First-principles data

Task: estimate the r2SCAN result for RbBeH3 in P21/c.
Answer: VB1–VB2 splitting 0.57 eV

Q: What does r²SCAN+rVV10 give for C14H10ClN3S in P-1?
A: The VB1–VB2 splitting is 0.06 eV.

Q: What does r²SCAN+rVV10 give for RbCeAgS3 in Cmcm, No. 63?
A: The VB1–VB2 splitting is 0.00 eV.

Q: What does r²SCAN+rVV10 give for CdBe4Te5 in I-4m2, No. 119?
A: The VB1–VB2 splitting is 0.00 eV.

Task: estimate the r²SCAN+rVV10 result for Cs2RbInBi2 in Ibam, No. 72.
Answer: VB1–VB2 splitting 0.01 eV

Task: estimate the r2SCAN result for PbCd2HfO6 in R3, No. 146.
Answer: VB1–VB2 splitting 0.00 eV

Q: What does r2SCAN give for AgBiOS in P4/nmm, No. 129?
A: The VB1–VB2 splitting is 0.58 eV.

Task: estimate the r2SCAN result for K3Tl2AcO6 in C2/m, No. 12.
Answer: VB1–VB2 splitting 0.02 eV

Task: estimate the r²SCAN+rVV10 result for C13H13NO3 in P-1.
Answer: VB1–VB2 splitting 0.21 eV

Task: estimate the r²SCAN+rVV10 result for Ba2Ca2Bi3 in C2/m.
Answer: VB1–VB2 splitting 0.15 eV

Task: estimate the r²SCAN+rVV10 result for C6H8N4O4 in Cc, No. 9.
Answer: VB1–VB2 splitting 0.00 eV

Q: What does r²SCAN+rVV10 give for C10H12O2S4W in P-1?
A: The VB1–VB2 splitting is 0.16 eV.

Task: estimate the r2SCAN result for RbLa2Ti2TaO10 in P4mm, No. 99.
Answer: VB1–VB2 splitting 0.00 eV

Task: estimate the r²SCAN+rVV10 result for K2Nb3Cl9 in C2/m, No. 12.
Answer: VB1–VB2 splitting 0.85 eV

Q: What does r2SCAN give for ordered Ba1.5Ca0.5PaN3 in C2/m, No. 12?
A: The VB1–VB2 splitting is 0.25 eV.

Task: estimate the r²SCAN+rVV10 result for W2MoTe2Se4 in P3m1, No. 156.
Answer: VB1–VB2 splitting 0.65 eV

Task: estimate the r²SCAN+rVV10 result for C16H18FNO2 in C2, No. 5.
Answer: VB1–VB2 splitting 0.09 eV

Q: What does r²SCAN+rVV10 give for Ca3SbAs in Pmmn, No. 59?
A: The VB1–VB2 splitting is 0.25 eV.

Task: estimate the r²SCAN+rVV10 result for Rb3NdAc2S6 in C2/m.
Answer: VB1–VB2 splitting 0.00 eV

Task: estimate the r2SCAN result for InGaHfF6 in C2.
Answer: VB1–VB2 splitting 1.10 eV

Q: What does r2SCAN give for AcAg2BS4 in I222, No. 23?
A: The VB1–VB2 splitting is 1.66 eV.

Q: What does r²SCAN+rVV10 give for RbTl4Br5 in Immm, No. 71?
A: The VB1–VB2 splitting is 0.21 eV.

Q: What does r2SCAN give for Cs2(AsF6)Cl in R-3m, No. 166?
A: The VB1–VB2 splitting is 0.00 eV.

Q: What does r2SCAN give for Y2Se2S in Cmcm, No. 63?
A: The VB1–VB2 splitting is 0.41 eV.

Q: What does r²SCAN+rVV10 give for C28H24O4S4 in P-1, No. 2?
A: The VB1–VB2 splitting is 0.05 eV.

Q: What does r2SCAN give for IrPSe in Pmn2_1, No. 31?
A: The VB1–VB2 splitting is 0.31 eV.

Q: What does r2SCAN give for TlH2Cl3 in C2/c?
A: The VB1–VB2 splitting is 0.00 eV.

Task: estimate the r2SCAN result for Ca5Si2N6 in C2/c.
Answer: VB1–VB2 splitting 0.11 eV

Q: What does r²SCAN+rVV10 give for Ra(OH)Br·2H2O in P4/nmm, No. 129?
A: The VB1–VB2 splitting is 0.00 eV.

Task: estimate the r²SCAN+rVV10 result for CaLa2Se4 in Fd-3m, No. 227.
Answer: VB1–VB2 splitting 0.00 eV

Task: estimate the r2SCAN result for LaSiP3 in P2_1/c, No. 14.
Answer: VB1–VB2 splitting 0.00 eV

Q: What does r²SCAN+rVV10 give for Sb2F7 in P2_1/m, No. 11?
A: The VB1–VB2 splitting is 0.00 eV.